crystal & system & method & remark & result \\
\hline
interstitial H near the interface of amorphous HfO2 on amorphous In3GaZn2O8 & 1.7 Å into the amorphous HfO2 from interface 1, bonded to 1 O at charge +1, bonded to 1 In + 1 Zn at charge -1, Fermi level at the VBM of amorphous In3GaZn2O8, against H2 molecules & HISS & one site in one model; its depth differs with its charge; not checked against measurements & defect formation energy in charge state -1 3.52 eV \\
atomic H adsorbed on Rh(111) precovered with 11.9 F per nm² & 1.01 nm² cell & optB88-vdW//rev-vdW-DF2 & the same calculation in rev-vdW-DF2 missed its lab check on clean surfaces & formation energy with H$_2$(g) as the reference state 0.24 eV; adsorption energy relative to that on the clean surface (positive = destabilized) 0.70 eV \\
CHCHCHC* on Ni(111) & - & r2SCAN+rVV10//rev-vdW-DF2 & the same calculation in rev-vdW-DF2 missed its lab check & formation energy with CH$_4$(g) and H$_2$(g) as reference states 4.82 eV \\
CH$_3$CH(CH$_2$)CH$_3$ adsorbed on the Al/Ni-terminated NiAl(110) surface & - & rev-vdW-DF2 & this method missed its lab check & formation energy with CH$_4$(g) and H$_2$(g) as reference states 2.56 eV \\
atomic C adsorbed on Al-terminated Al3Ti(110) & - & RPBE//rev-vdW-DF2 & the same calculation in rev-vdW-DF2 missed its lab check & formation energy with CH$_4$(g) and H$_2$(g) as reference states 2.52 eV \\
CH$_2$* on Mo(110) & - & optB88-vdW//rev-vdW-DF2 & the same calculation in rev-vdW-DF2 missed its lab check & formation energy with CH$_4$(g) and H$_2$(g) as reference states 0.30 eV \\
SiI$_3$* on Cu(111) & - & RPBE//rev-vdW-DF2 & the same calculation in rev-vdW-DF2 missed its lab check; some starts fell apart, so it may be short-lived & formation energy relative to HI(g), SiH$_4$(g) and H$_2$(g) -2.04 eV \\
interstitial molecular O$_2$ in amorphous In-Ga-Zn-O with In:Ga:Zn of 3:2:1 & mean over sites beside voids, Fermi level at the conduction band minimum, against O2 gas & DD-PBE0 & a learned potential made the glass; not checked against measurements, and a related check on crystals missed; without dispersion & formation energy in charge state 0 1.19 eV; formation energy in charge state -1 0.23 eV; formation energy in charge state -2 -0.47 eV \\
interstitial O in amorphous InGaZnO4 of low density (5.24 g/cm³) & at a site where it rests at charge 0 as a peroxide ion, with O bonded to In at 2.15 Å, In at 2.43 Å, and O bonded to In at 2.15 Å, In at 2.23 Å, Fermi level at the conduction band minimum, against ½O2 & DD-PBE0 & a learned potential made the glass; not checked against measurements, and a related check on crystals missed; one site in one model; includes a lasting rearrangement of the glass & formation energy in charge state -2 -2.32 eV \\
interstitial H in amorphous In-Ga-Zn oxide (In:Ga:Zn = 2:1:1) & mean over 6 sites with 2 In + 1 Zn around the hydroxyl's O, Fermi level at the conduction band minimum, against ½H2 & hybrid DFT (HSE06) & a learned potential made the glass; not checked against measurements & formation energy in charge state +1 -0.73 eV \\
near-interfacial H_i defect in an a-SiO$_2$/a-InGaZnO$_4$ stack & 0.9 Å into the amorphous InGaZnO4 from interface 1, bonded to 1 O at charge +1, bonded to 2 Ga at charge -1, Fermi level at the VBM of amorphous InGaZnO4, against H2 molecules & hybrid DFT (HSE06) & one site in one model; not checked against measurements & defect formation energy in charge state +1 -3.37 eV; defect formation energy in charge state 0 2.50 eV; defect formation energy in charge state -1 4.18 eV \\
one added water molecule (whole or as two hydroxyls) in amorphous In-Ga-Zn oxide (In:Ga:Zn = 1:3:6) & at a site beside a void where it rests at charge 0 as two hydroxyls, with O bonded to Ga at 1.86 Å, Ga at 1.90 Å, and O bonded to Zn at 1.97 Å, Zn at 2.04 Å, Zn at 2.07 Å, Fermi level at the conduction band minimum, against water vapour & hybrid DFT (HSE06) & a learned potential made the glass; not checked against measurements, and a related check on crystals missed; without dispersion; one site in one model & formation energy in charge state 0 -1.54 eV \\
Sc(CH$_3$C(CH$_2$)CH$_3$)Br$_2$ adsorbed on Al$_3$Sc(111) terminated by both Al and Sc atoms & - & r2SCAN+rVV10//rev-vdW-DF2 & the same calculation in rev-vdW-DF2 missed its lab check & ΔE$_f$ [Sc(s), HBr(g), CH$_4$(g), H$_2$(g) reference] -2.83 eV \\
adsorbed SiCl on tetragonal MoSi$_2$(112) (Si termination, Si precoverage 4.8 nm⁻²) & 1.24 nm² cell & optB88-vdW//rev-vdW-DF2 & the same calculation in rev-vdW-DF2 missed its lab check on clean surfaces & formation energy relative to SiH$_4$(g), HCl(g) and H$_2$(g) -1.47 eV \\
ring-closed C(C(CH)(CH$_2$))CH(O)CHC(C)CHCH adsorbed on ruthenium (0001) & - & r2SCAN+rVV10//rev-vdW-DF2 & the same calculation in rev-vdW-DF2 missed its lab check & formation energy relative to CH$_4$(g), H$_2$O(g) and H$_2$(g) 10.45 eV \\
CN adsorbed on the Al/Ir-terminated IrAl(110) surface & - & r2SCAN+rVV10//rev-vdW-DF2 & the same calculation in rev-vdW-DF2 missed its lab check & formation energy relative to CH$_4$(g), NH$_3$(g) and H$_2$(g) 2.39 eV \\